According to r2SCAN with HSE06 band edges, gallium-site ruthenium in gallium(III) nitride (GaN) (remark: a charge may not be stable; a further charge may be stable) has an upper limit of the stable charge-state range of 3 e.
According to r2SCAN, interstitial O in amorphous In-Ga-Zn oxide (In:Ga:Zn = 2:1:1) (at a site where it rests at charge 0 as a peroxide ion, with O bonded to Ga at 2.09 Å, In at 2.29 Å, and O bonded to In at 2.18 Å, In at 2.19 Å) (remark: a learned potential made the glass; not checked against measurements, and a related check on crystals missed; one site in one model) has a transition level (0/2-) above Ev of 0.66 eV.
At the LAK on r2SCAN geometries level, a Zn atom (bonded to 5 O; 3.77 Å from the defect) at an O vacancy holding one H (charge -1; as H on metal; the missing O was bonded to 1 In, 1 Ga and 2 Zn; nearest metals Zn at 2.0 Å, In at 2.1 Å, Zn at 2.3 Å, Ga at 2.4 Å and Zn at 2.9 Å) in amorphous oxide with a metal composition of In:Ga:Zn = 5:1:6 (remark: such values missed their lab check; a learned potential made the glass; it may ionize in a larger cell; metals trap two of the electrons, and in HSE06 such forms are almost never as stable as charge +1; the sign means little, as η is near 1) shows a QCC C_Q for Zn-67 of -23.4 MHz.
According to HISS, gallium-site mercury in IGZO (InGaZnO4) (space group P2/m, monoclinic) (ordered-cation model, N↑ − N↓ equivalent to 0 μB at q = +1 and 1 μB at q = 0) (remark: this method missed its lab check) has a donor level (+/0) above Ev of 0.71 eV and a donor ionization energy (+/0) of 3.33 eV.
At the r2SCAN+rVV10 level, the reaction O-Si(OEt)3* + H2O → O-Si(OH)(OEt)2* + EtOH (co-reactant's ligand exchange; following O-H* + Si(OEt)4 → O-Si(OEt)3* + EtOH; the grafted Si is bonded to one O of the surface) on OH-covered a-SiO2 with 4.1 OH nm⁻² (1.45 nm² simulation cell) (remark: this method missed its lab check on barriers; a higher saddle may lie on the way; a lower path may exist; one patch of a glass that a learned potential made) shows an Ea from the adsorbed state of 1.07 eV, a transition-state energy relative to the separated reactants of 0.54 eV and a backward barrier from the adsorbed products of 0.59 eV.
According to HSE06 on r2SCAN geometries, an O atom (bonded to 1 In and 3 Zn; 2.81 Å from the defect) at an O vacancy holding one H (charge -1; as H on metal; the missing O was bonded to 1 In and 3 Zn; nearest metals In at 1.4 Å, Zn at 1.8 Å, Zn at 2.1 Å, Zn at 2.7 Å and Zn at 3.3 Å) in amorphous In-Zn-O with In:Zn = 1:3 (remark: such values missed their lab check; a learned potential made the glass; it may ionize in a larger cell; metals trap two of the electrons, and in HSE06 such forms are almost never as stable as charge +1) has an electric quadrupole coupling constant C_Q of the O-17 nucleus of 3.27 MHz.
At the r2SCAN + defect scattering theory level, a germanium substitutional in copper (Cu) (space group Fm-3m, cubic) shows a residual resistivity per atomic percent in the dilute limit of 3.29 μΩ cm per at.%.
According to HSE06, an N vacancy near the interface of Si3N4 on the polar faces of GaN (5.5 Å inside the a-Si3N4 layer, measured from interface 1 with the Ga-face (0001) of GaN, site bonded to 3 Si atoms) (remark: one site in one model; a metastable level; the defect moves or rebonds away from this site; this method missed its lab check; includes rebonding) has a vertical charge transition level above the GaN VBM (charge 0 → +1) of 0.57 eV, an energy gained by relaxing the defect in charge state +1 from the geometry of charge state 0 of 2.52 eV and a ΔQ (+1/0) of 7.0 amu^½ Å.
According to PBEsol ΔSCF on r2SCAN geometries, a Zr atom (bonded to 5 O at 2.08 to 2.72 Å and 3 Ti at 2.96 to 3.48 Å; 2.7 Å into the orthorhombic Hf0.5Zr0.5O2 from the electrode's outer plane that the polarization points towards) in a stack of TiN(111)/o-Hf0.5Zr0.5O2/TiN(111) capacitor (remark: atoms' shifts narrowly missed their lab check; one small model of the interface; the stack's own moments are left out; a final state screened by an electron from the metal, up to 1 eV under the poorly screened one; the oxide's binding energies are probably too high) has a Zr 3d binding energy relative to gas-phase ZrF4 (solid referenced to the Fermi level, gas to the vacuum level) of -9.95 eV.
At the scalar-relativistic PBE0 level, an isolated neutral Na–Pb atom pair (head-on impact, CM-frame energies, lowest electronic state obtained) (remark: not checked against measurements) shows a r_min(E = 300 eV) of 0.791 Å, a r_min(E = 1000 eV) of 0.553 Å and a r_min(E = 3000 eV) of 0.3808 Å.
According to rev-vdW-DF2, the conversion of adsorbed CH2CH and adsorbed oxygen into adsorbed CH2C and adsorbed OH on Rh(111) (remark: not checked against measurements) has a ΔE of reaction with adsorbates at infinite separation of -0.19 eV.
At the B2GP-PLYP-D3(BJ)//ωB97X-D3(BJ) level, the gas-phase dissociative ionization e⁻ + S(OH)(OEt) → S(OH)⁺ + OEt + 2 e⁻ (remark: not checked against measurements; a structure keeps a stray imaginary mode) shows a thermochemical threshold at 0 K of 12.04 eV.
According to DD-PBE0 on r2SCAN geometries, an extra Zn atom in amorphous MgAl2O4 (charge 0, mean over cells' lowest sites) (remark: not checked against measurements; a learned potential made the glass) has a dissolution energy with respect to a free Zn atom of 0.95 eV.
At the PBEsol ΔSCF on r2SCAN geometries level, an N atom (bonded to 4 Ta at 2.06 to 2.20 Å; in the electrode's outer plane) in a stack of TaN(001)/m-HfO2(001)/TaN(001) stack (remark: atoms' shifts narrowly missed their lab check; one small model of the interface; the stack has a lower, rebuilt form) shows a N 1s BE (vs. EF, calibrated to one measured line) of 397.39 eV, a N 1s CLS vs. mean BE inside the electrode of -0.62 eV, a N 1s XPS shift (initial-state part, referenced to the average peak position inside the electrode) of -0.59 eV and a final-state relaxation contribution to the N 1s binding-energy shift with respect to the average line inside the electrode of -0.03 eV.
At the ωB97M-V//ωB97X-D3(BJ) level, gaseous ZrClI (name: chloroiodozirconium) (remark: not a one-electron transition, so may not be a spectrum's first strong band) shows a first vertical ionization energy of 7.34 eV.
At the HSE06-D3(BJ)//r2SCAN+rVV10 level, the reaction O-H* + Hf(NMe2)4 → O-Hf(NMe2)3* + HNMe2 (Hf(NMe2)4 = tetrakis(dimethylamido)hafnium) at a full inhibitor layer of ethanol (bound by EtOH + OH* → C2H5O* + H2O; 5.6 per nm²), less one molecule per cell, on Cu2O(100) with 5.6 bridging OH per nm² (a model of copper's native oxide) (1.43 nm² cell) (remark: not checked against measurements) shows a transition-state energy relative to the separated reactants of 0.45 eV, an activation barrier relative to the adsorbed state of 1.18 eV, an energy change of reaction from isolated reactants to adsorbed products of -0.10 eV and a reaction energy between isolated reactants and isolated products of -0.39 eV.
According to r2SCAN+rVV10 on rescaled PBEsol geometries, the (2 1 -1) facet of tungsten disilicide (WSi2) (C11b structure, unreconstructed, vicinal to (110), second lowest-energy edge termination in PBEsol at midway chemical potentials, whose least coordinated atom is Si with 5 neighbours, with 1 more Si atom per period than the crystal and its terraces would have) (remark: not checked against measurements) has a work function Φ of 5.18 eV.
At the r2SCAN+rVV10 level, Si0.5Ge0.5(100)-(2×1), with one H on each dimer atom, after replacing 6.5 H per nm² by Cl (1.23 nm² cell) (remark: one random arrangement of the alloy) shows a back-bond scission count per cell of 0.0.
According to rev-vdW-DF2//r2SCAN+rVV10, the reaction O-H* + Hf(MeCp)2Me(OMe) → O-Hf(MeCp)2Me* + MeOH (Hf(MeCp)2Me(OMe) = methoxo(methyl)bis(methylcyclopentadienyl)hafnium) at a full inhibitor layer of aniline (bound by aniline + OH* → C6H6N* + H2O; 4.2 per nm²), less one molecule per cell, on amorphous HfO2 film surface with an areal OH density of 6.7/nm² (1.19 nm² periodic slab model) (remark: not checked against measurements; a surface atom is drawn up, over an unknown barrier; one patch of a glass that a learned potential made) has an energy change of reaction from isolated reactants to adsorbed products of 0.87 eV and a reaction energy between isolated reactants and isolated products of 1.27 eV.
At the r2SCAN level, an In atom (bonded to 6 O; 3.52 Å from the defect) at an O vacancy holding one H (charge -1; as H on metal; the missing O was bonded to 2 In and 1 Zn; nearest metals Zn at 1.8 Å, In at 2.1 Å, In at 2.3 Å, In at 3.3 Å and In at 3.4 Å) in amorphous oxide with a metal composition of In:Ga:Zn = 2:1:3 (remark: not checked against measurements; a learned potential made the glass; metals trap two of the electrons, and in HSE06 such forms are almost never as stable as charge +1; includes a lasting rearrangement of the glass; without the cell's charged background, about 0.2 eV higher per unit of positive charge; with the core hole its sign may differ) shows an initial-state contribution to the In 1s binding energy shift from the average over In atoms in the defect-free film of 0.21 eV and an initial-state contribution to the In 1s binding energy shift, referenced to the same atom with no defect present of 0.11 eV.
At the DD-r2SCAN level, Be on Al's site in alpha-Al2O3 (space group R-3c) (in its lowest form at each charge) (remark: not checked against measurements) shows a P_min (q = -1, EF at VBM), lowest principal value of the elastic dipole tensor Pij (P > 0 for expansion) of -2.1 eV, an intermediate principal value of the elastic dipole tensor (positive = expansive) for charge state -1, Fermi level at the VBM of 0.5 eV and a largest elastic dipole eigenvalue at charge -1, Fermi energy at the valence-band maximum (positive if the lattice expands) of 0.5 eV.
At the r2SCAN + defect scattering theory level, a fluorine interstitial in tantalum disilicide (TaSi2) (space group P6222, hexagonal) (remark: not checked against measurements) shows an average residual resistivity per at.% over crystal directions, dilute limit of 42.0 μΩ cm per at.%, a Δρ0,a/c in the dilute limit of 46.2 μΩ cm per at.% and a dilute-limit defect resistivity per at.% for current along c of 33.4 μΩ cm per at.%.
At the HSE06 on r2SCAN geometries level, a Ga atom (bonded to 4 O; 3.80 Å from the defect) at an O vacancy holding one H (charge -1; as H on metal; the missing O was bonded to 3 In; nearest metals In at 1.5 Å, In at 2.2 Å, Ga at 2.5 Å, In at 2.7 Å and In at 3.5 Å) in amorphous In-Ga-Zn oxide (In:Ga:Zn = 3:1:2) (remark: such values missed their lab check; a learned potential made the glass; it may ionize in a larger cell; metals trap two of the electrons, and in HSE06 such forms are almost never as stable as charge +1; includes a lasting rearrangement of the glass; the sign means little, as η is near 1) shows a ⁷¹Ga QCC (C_Q) of -18.4 MHz.
According to PBEsol, the band of the symmetric C-H stretch of CH3 bonded to Si (one mode per cell) at the reacting site after the step SiH3CH3(g) → SiH2CH3* + H* (at the two atoms of one dimer (bare Si and bare Si)) on pristine Si(001)(2×1) (slab model with a cell area of 2.4 nm²) (remark: the product may have lower forms) has a mean internuclear distance r of the bonds taking part in the stretch of 1.103 Å.
According to r2SCAN+rVV10, a free-standing (001) film of 7 cation layers cut from monoclinic (P21/c) Hf0.5Zr0.5O2 (Hf and Zr in alternate planes, bare) (remark: not checked against measurements) has an effective CN in cation plane 7, counted from the surface of higher vacuum energy of 4.9.
According to PBEsol on rescaled r2SCAN geometries, N trapped at a vacancy in Mo (space group Im-3m) (N next to 5 Mo) (remark: not checked against measurements) has a ZPE-uncorrected E_bind(N_i–vacancy) with attraction taken as positive of 1.94 eV and an energy released when the vacancy captures an interstitial N atom (positive if exothermic, with r²SCAN zero-point correction) of 1.94 eV.
At the rev-vdW-DF2 level, Cu6 adsorbed on single-layer 1T-PtSe2 (not reacted with the substrate) (remark: the same calculation in r2SCAN+rVV10 missed its lab check) shows an energy of the heaped or upright form less the flat-lying form of 0.08 eV.
At the r2SCAN level, aluminum-site zirconium in Al7GaN8 (space group Cm, monoclinic) (ordered alloy, Wyckoff position 4b, coordinated by 4 N at an average distance of 1.89 Å) shows a number of unpaired electrons per defect of charge +1 of 0.0 and a number of unpaired electrons per defect of charge 0 of 1.
According to HSE06 + Boltzmann transport with a constant mean free path, LiCaGe2 (space group Pnma) (r2SCAN structure, axes b < a < c) (remark: the same calculation in r2SCAN missed its lab check; so anisotropic that a polycrystal's value can lie far from the mean) has a low-field ordinary Hall constant at 295 K for a field applied along the a direction (positive if hole-like) of 4.51 ×10⁻¹⁰ m³/C, an ordinary RH at 295 K (H ∥ b, low-field limit, negative if electron-like) of 11.5 ×10⁻¹⁰ m³/C, an initial slope dρ_H/dB of the ordinary Hall resistivity at 295 K for B ∥ c (negative if electron-like) of 6.88 ×10⁻¹⁰ m³/C and an ordinary Hall effect (OHE) coefficient averaged over orientations at 295 K (weak field, negative for electrons) of 7.63 ×10⁻¹⁰ m³/C.
At the PBE0-D3(BJ) level, the gas-phase reaction BBr3(OH2) → BBr3 + H2O (remark: this method missed its lab check) shows a bond dissociation enthalpy (BDE) at 298 K of 31.5 kJ/mol and a ΔrS(298 K, 1 bar) of 132 J/(mol K).
At the scalar-relativistic ωB97M-V level, an isolated neutral Cl–La atom pair (lowest potential curve found, separated-atom asymptote set to zero) (remark: not checked against measurements) shows an interatomic potential at 1.2 Å of 76.98 eV, an interatomic potential at 1.3 Å of 50.87 eV, an interatomic potential at 1.4 Å of 33.56 eV, an interatomic potential at 1.5 Å of 21.43 eV, an interatomic potential at 1.6 Å of 12.71 eV and an interatomic potential at 1.8 Å of 2.551 eV.
According to HSE06, wurtzite ZnO alloyed with Cd at 4.17% of the cation sites (zero stress, one Zn46Cd2O48 special quasirandom structure (SQS)) (remark: not checked against measurements) has an a-axis lattice parameter of 3.264 Å and a unit-cell parameter c of 5.241 Å.